Compound  Space group  Functional  Result
Sc2Cu2Zn15  R-3m  r2SCAN meta-GGA  avg. Bader vol. (Sc) 12.8 Å3; avg. Bader vol. (Cu) 14.6 Å3; avg. Bader vol. (Zn) 14.9 Å3
CrO3  Amm2  r²SCAN+rVV10  avg. Bader vol. (Cr) 7.1 Å3; avg. Bader vol. (O) 16.6 Å3
TiTa4Nb4  I4/mmm  r2SCAN meta-GGA  avg. Bader vol. (Ti) 11.6 Å3; avg. Bader vol. (Ta) 19.7 Å3; avg. Bader vol. (Nb) 17.7 Å3
La4SnGeO  Cmcm  r2SCAN meta-GGA  avg. Bader vol. (La) 25.6 Å3; avg. Bader vol. (Sn) 45.4 Å3; avg. Bader vol. (Ge) 40.1 Å3; avg. Bader vol. (O) 13.0 Å3
YbCrF5  C2/c  r²SCAN+U  avg. Bader vol. (Yb) 13.7 Å3; avg. Bader vol. (Cr) 8.5 Å3; avg. Bader vol. (F) 15.8 Å3
Sc5TiZn4  P4/mmm  r2SCAN meta-GGA  avg. Bader vol. (Sc) 12.8 Å3; avg. Bader vol. (Ti) 26.9 Å3; avg. Bader vol. (Zn) 24.9 Å3
Ce2H2BrCl3  P3m1  r²SCAN+rVV10  avg. Bader vol. (Ce) 18.9 Å3; avg. Bader vol. (H) 7.9 Å3; avg. Bader vol. (Br) 34.9 Å3; avg. Bader vol. (Cl) 30.4 Å3
YGaIrO6  P-31c  r2SCAN meta-GGA  avg. Bader vol. (Y) 12.8 Å3; avg. Bader vol. (Ga) 6.9 Å3; avg. Bader vol. (Ir) 10.5 Å3; avg. Bader vol. (O) 13.2 Å3